DFT results

Within r2SCAN+SOC, triclinic C38H30Ge2O2Pt (space group P-1) is found to have a valence-band spin splitting of 0.00 meV, a linear-in-k valence-band spin-splitting parameter of 0.00 eV Å, a SOC-induced conduction-band spin splitting of 0.00 meV and a linear spin-splitting coefficient of the conduction band of 0.00 eV Å.